DFT results

## Cd2HfSnO6 (R3, No. 146)
BEEF-vdW results
average volume per atom: 13.1 Å3/atom

## LiBiF6 (lithium hexafluorobismuthate) (P312, No. 149)
hybrid DFT (HSE06) results
remark: without LO-TO splitting
top zone-centre optical mode: 578 cm-1

## TiPdS2 (P-6m2)
AM05 results
formation energy per atom: -0.92 eV/atom

## Li2BaCdSb2 (C2/m, No. 12)
hybrid DFT (HSE06) results
lowest zone-centre optic mode frequency (negative when imaginary): 50.58 cm-1

## InGa2N2As (P3m1, No. 156), at 15 GPa
DFT (r2SCAN) results
electronic DOS in a window of about ±0.2 eV centered on the Fermi energy: 0.068 states/eV per atom

## Ga2SbB2P5 (Cm)
hybrid DFT (HSE06) results
remark: without LO-TO splitting
top zone-centre optical mode: 765 cm-1

## CaPdGa2Ge (I4mm, No. 107)
DFT-PBEsol results
stiffness matrix element C33: 139.9 GPa
stiffness matrix element C44: 30.07 GPa
Drude plasma energy ħω_p averaged over directions: 5.358 eV
basal-plane Drude plasma energy ħω_p: 5.579 eV
free-carrier plasma energy in the c direction: 4.887 eV
ρ × λ (directional average): 13.67 10⁻¹⁶ Ω m²

## In2Ga2AlAs5 (I-4m2), -1.6% biaxial strain in the (001) plane
PET-OMat-S (machine-learned potential) results
strain energy E_s: 3.624 meV atom⁻¹
mean biaxial stress (tension positive): -1.408 GPa